We ran PET-OMat-S (machine-learned potential) on In8N7As in Fmm2, orthorhombic and found that its elastic Debye temperature is 344.2 K.
We ran GGA-PBE on TiZrC2 in P4/mmm, tetragonal and found that its elastic Debye temperature is 774.8 K.
When TiW2NbO8 in Pmmm is calculated with GGA-PBE, the elastic Debye temperature is 550.8 K.
When HfW3Se8 in P1 is calculated with GFN1-xTB (tight binding), the elastic Debye temperature is 195.0 K.
When MoZrCN in P4/mmm, tetragonal is calculated with GGA-PBEsol, the elastic Debye temperature is 697.0 K.
We ran SevenNet-0 (machine-learned potential) on In5AlSb6 in Cm and found that its elastic Debye temperature is 159.5 K.
We ran GGA-PBEsol on Cu3Au-type PtNi3 (fixed PtCu3 cell) and found that its elastic Debye temperature is 375.2 K.
We ran LAK on Ca3AsSb in Pmm2, orthorhombic and found that its elastic Debye temperature is 241.0 K.
We ran PET-OMAD-S (machine-learned potential) on SnGeSiN4 in Pm, monoclinic and found that its elastic Debye temperature is 469.5 K.
We ran GGA-PBE on SrCa2F6 in P-3m1, trigonal and found that its elastic Debye temperature is 432.8 K.
We ran AM05 on NiAl (nickel monoaluminide) in R-3m, rhombohedral (starting from the CuPt-type structure) and found that its elastic Debye temperature is 503.4 K.
We ran SevenNet-0 (machine-learned potential) on In6P5As in C222, orthorhombic and found that its elastic Debye temperature is 267.5 K.